DFT results

ZrWMo2S8 (space group P-6m2), Re substituting for Mo, 1 in 6 by r2SCAN => density of states within about 0.4 eV of the Fermi energy 0.253 states/eV per atom